Calculated properties

GGA-PBEsol gives Ca1 O8 V2 Zr1 [No. 119] a formation energy of -2.90 eV/atom. r²SCAN+rVV10 predicts that Ir5 Ta1 W4 [No. 123] has a formation energy of -0.36 eV/atom. GGA-PBEsol predicts that Ag1 Cu1 S2 Si1 Te2 Zn1 [No. 5] has a formation energy of -0.27 eV/atom. SevenNet-l3i5 (machine-learned potential) predicts that Cu2 Pd4 Ti1 Y1 [No. 25] (remark: doubtful: it relaxed to a cell whose proportions differ from the given one's by over 8%) has a formation energy of -0.57 eV/atom. SG4 gives Ge1 Rh6 Sn2 Ti3 [No. 71] a formation energy of -0.81 eV/atom. MACE-MPA-0 (machine-learned potential) predicts that Ba1 Co1 La2 [No. 164] has a formation energy of -0.07 eV/atom. GGA-PBEsol predicts that Pt3AgCu8 [C2/m] has a formation energy of -0.08 eV/atom. GGA-PBEsol predicts that C6 Mn23 [No. 225] (remark: doubtful) has a formation energy of -0.20 eV/atom.